At the DFT (PBEsol) level, MgLa$_{3}$Al(0 0 1) in Cmcm (8.2-Å-thick slab) shows a work function of 3.14 eV. According to rev-vdW-DF2, Nb$_{4}$Mo$_{3}$Rh in Pmmm has a density of states within about 0.4 eV of the Fermi level of 0.688 states/eV per atom. At the DFT (PBEsol) level, Pb incorporated on the In sublattice ($\mathrm{Pb_{In}}$) in TaRu$_{2}$In in P4/mmm (1/8 substitution) shows a substitution energy of 1.64 eV. At the DFT (r2SCAN) level, In substituting for Mg in Mg2GdAg in I4/mmm (1 in 16) shows a density of states within about 0.4 eV of the Fermi level of 0.423 states/eV per atom, a net spin moment of the cell of 0.000 μB and a largest spin moment on one atom of 7.461 μB. At the DFT (r2SCAN) level, Zn incorporated on the Zr sublattice ($\mathrm{Zn_{Zr}}$) in Zr$_{3}$O in P6$_{3}$22 (1/18 substitution) shows a lattice constant a of 5.646 Å, a lattice constant c of 5.186 Å, a mean distance from the doped site to its 2 nearest neighbours of 2.694 Å and a change in volume per atom of -0.658 %. At the rVV10 level, a neutral Te-on-Mo antisite defect ($\mathrm{Te_{Mo}}$) (site 2 of 3) in Mo$_{6}$MnTe$_{6}$ in C2/m (vs. pure elements, 26 atoms/cell) (remark: not the ground state) shows a formation energy of 2.43 eV. At the DFT (LDA) level, CdBiSb in P3m1 shows a density of states within about 0.2 eV of the Fermi level of 0.450 states/eV per atom. According to DFT (PBEsol), cation-ordered orthorhombic zinc titanium nitride(0 1 0) (6.5-Å-thick slab) has an ionization energy of 4.43 eV. According to PBEsol+SOC, Ce substituting for Ti in L12 TiPt3 in Pm-3m (1 in 8) has a density of states within about 0.4 eV of the Fermi level of 0.960 states/eV per atom. At the DFT (PBEsol) level, the (001) surface of TaNO in C2/m (19.2 Å film) shows an ionization energy of 6.10 eV. According to DFT (LDA), N incorporated on the S sublattice ($\mathrm{N_{S}}$) in LaCu$_{3}$S$_{3}$ in R$\bar{3}$ (1/12 substitution) (remark: doubtful: it includes the strain energy of another functional's geometry) has a substitution energy of 2.43 eV. According to DFT (r2SCAN), P incorporated on the As sublattice ($\mathrm{P_{As}}$) (4-fold site) in SrNiAs$_{2}$ in C2/c (1/16 substitution) has a density of states within about 0.4 eV of the Fermi level of 0.389 states/eV per atom. At the hybrid DFT (HSE06) level, Al4GaB7P12 in Cm (close pair) shows a shortest distance between the two Ga atoms of 3.535 Å. According to DFT (r2SCAN), the (11-20) surface of Ru4RhNi in P3m1 (5.3 Å film) (remark: doubtful) has a calculated band gap of 0.00 eV. According to TM, Ga$_{2}$BP$_{3}$ in P3m1 (remark: doubtful: it includes the strain energy of another functional's geometry) has a formation energy of -0.15 eV/atom. At the BEEF-vdW level, Fe$_{3}$Co$_{2}$Pt$_{4}$(1 0 0) in C2/m (7.9-Å-thick slab) shows a density of states within about 0.2 eV of the Fermi level of 0.915 states/eV per atom, a spin polarisation near the Fermi level of -55.03 % and a largest spin moment on one atom of 3.056 μB. At the DFT (PBEsol) level, Zn substituting for Li in Li2MnBr4 in Cmmm (1 in 8) shows a net spin moment of the cell of 19 μB and a largest spin moment on one atom of 4.397 μB. According to DFT (PBEsol), Fe$_{2}$Ni$_{7}$(0001) in P$\bar{3}$1m (18.1-Å-thick slab) has a density of states within about 0.2 eV of the Fermi level of 1.031 states/eV per atom, a spin polarisation near the Fermi level of -67.36 % and a largest spin moment on one atom of 2.641 μB. At the AM05 level, the neutral Ge vacancy ($\mathrm{V_{Ge}}$) in YbMn$_{2}$Ge$_{2}$ in I4/mmm (simulation box of 25 atoms) (remark: 4f moments left out) shows a density of states within about 0.4 eV of the Fermi level of 0.695 states/eV per atom, a spin polarisation near the Fermi level of -22.23 %, a net spin moment of the cell of 22.13 μB and a largest spin moment on one atom of 2.586 μB. At the SevenNet-l3i5 (machine-learned potential) level, CaPtSi in Pnma shows a volume of 18.9 Å³/atom. At the SevenNet-0 (machine-learned potential) level, the neutral U vacancy ($\mathrm{V_{U}}$) in alpha-uranium trioxide in P$\bar{3}$m1 (36-atom host supercell, O-rich regime) shows a formation energy of 6.67 eV. At the DFT (LDA) level, VTaNbC$_{3}$(1 1 0) in I4mm (8.7-Å-thick slab) shows a density of states within about 0.2 eV of the Fermi level of 0.482 states/eV per atom. According to TASK, WSSe in Pm has a hole mass (harmonic mean over directions) of 0.714 m_e. According to MS2, Ba$_{3}$La$_{3}$As$_{2}$PSe$_{3}$ in Cm (remark: doubtful: it includes the strain energy of another functional's geometry) has an energy of mixing from BaLaPSe and BaLaAsSe in the R3m structure of 0.636 meV/atom. At the HSE03 level, MgPb$_{2}$S$_{2}$Se(11$\bar{2}$0) in P3m1 (10.1-Å-thick slab) shows an ionization energy of 4.87 eV. According to hybrid DFT (HSE06), Rb$_{2}$ReCl$_{6}$(1 1 1) in Fm$\bar{3}$m (5.7-Å-thick slab) (remark: not the ground state) has a largest spin moment on one atom of 2.127 μB. According to SCAN+rVV10, Ru incorporated on the Bi sublattice ($\mathrm{Ru_{Bi}}$) in Bi$_{2}$Al$_{4}$O$_{9}$ in Pbam (1/4 substitution) has a calculated widest gap near the Fermi level of 0.799 eV and a calculated gap between filled and empty levels of 0.799 eV. According to HSEsol, Ge incorporated on the Al sublattice ($\mathrm{Ge_{Al}}$) in Sc$_{2}$VAlO$_{6}$ in R3 (1/4 substitution) (remark: doubtful) has a calculated widest gap near the Fermi level of 1.617 eV. According to PBE0, Nb substituting for Zr (next to 6 S) in Zr2Sn3S7Se3 in P1 (1 in 4) (remark: doubtful) has a calculated widest gap near the Fermi level of 1.592 eV and a calculated gap between filled and empty levels of 1.592 eV. According to DFT (PBEsol), Hf$_{2}$TiC$_{2}$(0 0 1) in C2/m (5.9-Å-thick slab) has a density of states within about 0.2 eV of the Fermi level of 0.547 states/eV per atom. At the PET-OMat-S (machine-learned potential) level, a neutral Cu vacancy (site 3 of 4) in Cu6InSi in Pmm2 (32-atom cell, from the pure elements) shows a formation energy of 0.57 eV. According to HISS, the (0001) surface of Ta3Te4 in P63/m (7.1 Å film) has a density of states within about 0.2 eV of the Fermi level of 0.310 states/eV per atom.